DFT results

Ba3GaN3 in P63/m, (0001) surface, 11.4 Å film / PBE0@PBE / theoretical minimum vertical band gap 2.319 eV
PtHfS4 in P2/m, two-dimensional crystal, 3-layer / optB86b-vdW (remark: doubtful: the cells may differ in a second way, such as a distortion that only some of them made, so their differences needn't come from the stated change) / VBM depth below vacuum 6.16 eV
beta-GaS in P63/mmc, sheet, 3 layers / PBE+D4 / electron affinity (EA) 4.04 eV
SnGeO4 (100) surface in P-42_1m, 6.9 Å thick / DFT-PBEsol / electron affinity (EA) 6.24 eV
Ge3SSeTe in P3m1 / PET-OMAD-S (machine-learned potential) / formation energy from the elements -0.19 eV per atom
AlYSc2Si4O14 in C2 / SevenNet-l3i5+D3(BJ) (machine-learned potential) / highest Γ-point phonon frequency of the simulation cell 1078 cm^-1
NbTaK2O6 in P4/mmm, neutral H interstitial, supercell size: 40 atoms / DFT-PBEsol / largest atomic shift in the host crystal 0.197 Å
rock-salt SnTe (001) surface in Fm-3m, 9.4 Å thick / PET-OMat-S (machine-learned potential) / surface energy γ 0.17 J m-2
YGaAlN3 in Cm / DFT-PBE / formation energy from the elements -1.10 eV per atom
InSc3Al2N6 in Cm / PET-OMat-S+D3(BJ) (machine-learned potential) / V/N 13.0 Å³ per atom
cubic TiSrO3 in Pm-3m, Sr-site La, 1 of 8 replaced / DFT-PBE / energy of substitution -1.05 eV
cubic Laves phase Zn2Mg, neutral Mg vacancy defect, supercell size: 24 atoms / DFT (LDA) (remark: doubtful) / density of electronic states g(E) within roughly 0.4 eV on either side of the Fermi level 0.247 states/eV per atom
Al2TeS, two-dimensional crystal / DFT-PBEsol (remark: doubtful) / electron affinity (EA) 3.88 eV
GeSi3O8 in C2/m, neutral Si vacancy defect (site 1 of 2), 36-atom host supercell, chemical potentials taken from the elemental phases / DFT-PBEsol / defect formation energy 14.51 eV
Ga4In4Se6TeS in Amm2 / DFT-PBEsol / V/N 24.8 Å³ per atom
AuYGe in P6_3mc / SCAN (remark: doubtful) / density of electronic states g(E) within roughly 0.2 eV on either side of the Fermi level 0.100 states/eV per atom
GaInSSe, neutral Ga vacancy defect in a sheet, supercell size: 36 atoms / DFT (r2SCAN) / distance between the outermost atomic planes 5.049 Å / mean radial shift ⟨Δr⟩ of the defect's first neighbours (negative if inward) -0.571 Å / largest atomic shift in the host crystal 1.139 Å
GaIn2 in Fmmm / PW91 / density of electronic states g(E) within roughly 0.2 eV on either side of the Fermi level 0.379 states/eV per atom / mean magnitude of the group velocity on the Fermi surface 12.32 10⁵ m/s
VTiSi4 in C2, Ti-site Mn, 1 of 6 replaced / PET-OMat-S (machine-learned potential) / energy of substitution 1.66 eV
V2TiHfO8 in P1 / DFT-PBEsol / V/N 10.3 Å³ per atom
BaCeO3 in Pnma, (001) surface, 12.4 Å film / DFT (r2SCAN) / VBM depth below vacuum 5.32 eV
α-quartz GeO2 in P3_121 / DFT (r2SCAN) / formation energy from the elements -1.75 eV per atom; vs experiment: formation enthalpy = -131.7 kcal/mol (quartz type)
Ti4Hf4Si5 in Cmmm, Si-site Ga (site 2 of 4), 1 of 10 replaced / DFT-PBE / lattice parameter a 8.131 Å / cell length b 8.777 Å / unit-cell edge length c 6.749 Å / average nearest-neighbor distance at the 8-coordinate dopant site 2.713 Å / atomic volume change ΔΩ/Ω_0 0.457 %
BiSnCuAu in P3m1, Sn-site Ga, 1 of 9 replaced / PBE+D3 / density of electronic states g(E) within roughly 0.4 eV on either side of the Fermi level 0.374 states/eV per atom